DFT results

According to DFT-PBEsol, AlLiCs2Cl6 (P-3m1) has a bulk modulus B of 14 GPa.